First-principles data

Within DFT-r2SCAN, orthorhombic Mg5Zn3 (Cmmm, no. 65) is found to have a mean atoms-in-molecules (AIM) basin volume for Mg of 7.8 Å^3 and a mean atoms-in-molecules (AIM) basin volume for Zn of 36.6 Å^3. Ba4Bi3InO12 (Im-3m) was studied in DFT-r2SCAN, where its mean atoms-in-molecules (AIM) basin volume for Ba equals 23.8 Å^3, its mean atoms-in-molecules (AIM) basin volume for Bi equals 13.2 Å^3, its mean atoms-in-molecules (AIM) basin volume for In equals 11.3 Å^3 and its mean atoms-in-molecules (AIM) basin volume for O equals 14.4 Å^3. cubic PdPtAgSn (F-43m, no. 216) was studied in DFT-r2SCAN, where its mean atoms-in-molecules (AIM) basin volume for Pd equals 16.6 Å^3, its mean atoms-in-molecules (AIM) basin volume for Pt equals 19.7 Å^3, its mean atoms-in-molecules (AIM) basin volume for Ag equals 15.1 Å^3 and its mean atoms-in-molecules (AIM) basin volume for Sn equals 15.9 Å^3. Within DFT-r2SCAN, Ti5BBi3 (P63/mcm) is found to have a mean atoms-in-molecules (AIM) basin volume for Ti of 12.0 Å^3, a mean atoms-in-molecules (AIM) basin volume for B of 14.7 Å^3 and a mean atoms-in-molecules (AIM) basin volume for Bi of 29.6 Å^3. Within DFT-r2SCAN, orthorhombic YCo2Zn10 (Fmmm, no. 69) is found to have a mean atoms-in-molecules (AIM) basin volume for Y of 15.5 Å^3, a mean atoms-in-molecules (AIM) basin volume for Co of 13.3 Å^3 and a mean atoms-in-molecules (AIM) basin volume for Zn of 14.7 Å^3. tetragonal CsTlTcF6 (P42nm, no. 102) was studied in DFT-r2SCAN, where its mean atoms-in-molecules (AIM) basin volume for Cs equals 36.6 Å^3, its mean atoms-in-molecules (AIM) basin volume for Tl equals 33.5 Å^3, its mean atoms-in-molecules (AIM) basin volume for Tc equals 10.6 Å^3 and its mean atoms-in-molecules (AIM) basin volume for F equals 17.1 Å^3. Within r2SCAN+rVV10, triclinic ZnInAlTeSe3 (P1, no. 1) is found to have a mean atoms-in-molecules (AIM) basin volume for Zn of 15.3 Å^3, a mean atoms-in-molecules (AIM) basin volume for In of 21.4 Å^3, a mean atoms-in-molecules (AIM) basin volume for Al of 6.8 Å^3, a mean atoms-in-molecules (AIM) basin volume for Te of 40.8 Å^3 and a mean atoms-in-molecules (AIM) basin volume for Se of 34.6 Å^3. Within DFT-r2SCAN, orthorhombic HfCrSi2 (Pbam, no. 55) is found to have a mean atoms-in-molecules (AIM) basin volume for Hf of 13.3 Å^3, a mean atoms-in-molecules (AIM) basin volume for Cr of 11.2 Å^3 and a mean atoms-in-molecules (AIM) basin volume for Si of 16.7 Å^3. Within r2SCAN+rVV10, CsRbSiSe2S (C2/m) is found to have a mean atoms-in-molecules (AIM) basin volume for Cs of 39.6 Å^3, a mean atoms-in-molecules (AIM) basin volume for Rb of 29.2 Å^3, a mean atoms-in-molecules (AIM) basin volume for Si of 7.4 Å^3, a mean atoms-in-molecules (AIM) basin volume for Se of 44.3 Å^3 and a mean atoms-in-molecules (AIM) basin volume for S of 34.7 Å^3. Within DFT-r2SCAN, tetragonal CaIrSn5 (P4/mmm, no. 123) is found to have a mean atoms-in-molecules (AIM) basin volume for Ca of 14.2 Å^3, a mean atoms-in-molecules (AIM) basin volume for Ir of 24.1 Å^3 and a mean atoms-in-molecules (AIM) basin volume for Sn of 26.4 Å^3. monoclinic BiCu2Cl6 (C2, no. 5) was studied in r2SCAN+U+rVV10, where its mean atoms-in-molecules (AIM) basin volume for Bi equals 20.5 Å^3, its mean atoms-in-molecules (AIM) basin volume for Cu equals 13.9 Å^3 and its mean atoms-in-molecules (AIM) basin volume for Cl equals 28.8 Å^3. monoclinic CuInHfTe3 (P21/m, no. 11) was studied in r2SCAN+rVV10, where its mean atoms-in-molecules (AIM) basin volume for Cu equals 15.0 Å^3, its mean atoms-in-molecules (AIM) basin volume for In equals 28.8 Å^3, its mean atoms-in-molecules (AIM) basin volume for Hf equals 14.8 Å^3 and its mean atoms-in-molecules (AIM) basin volume for Te equals 36.6 Å^3. Within DFT-r2SCAN, monoclinic TaNbIr2Sn2 (Pm, no. 6) is found to have a mean atoms-in-molecules (AIM) basin volume for Ta of 15.4 Å^3, a mean atoms-in-molecules (AIM) basin volume for Nb of 15.1 Å^3, a mean atoms-in-molecules (AIM) basin volume for Ir of 24.6 Å^3 and a mean atoms-in-molecules (AIM) basin volume for Sn of 19.7 Å^3. Within r2SCAN+rVV10, rhombohedral Bi3ScS6 (R-3, no. 148) is found to have a mean atoms-in-molecules (AIM) basin volume for Bi of 23.2 Å^3, a mean atoms-in-molecules (AIM) basin volume for Sc of 10.1 Å^3 and a mean atoms-in-molecules (AIM) basin volume for S of 30.1 Å^3. Within DFT-r2SCAN, tetragonal Ta2Pd (P4/nmm, no. 129) is found to have a mean atoms-in-molecules (AIM) basin volume for Ta of 16.6 Å^3 and a mean atoms-in-molecules (AIM) basin volume for Pd of 17.6 Å^3. tetragonal La2MnRh4Sb3 (P-4m2, no. 115) was studied in DFT-r2SCAN, where its mean atoms-in-molecules (AIM) basin volume for La equals 22.1 Å^3, its mean atoms-in-molecules (AIM) basin volume for Mn equals 13.8 Å^3, its mean atoms-in-molecules (AIM) basin volume for Rh equals 21.4 Å^3 and its mean atoms-in-molecules (AIM) basin volume for Sb equals 22.2 Å^3.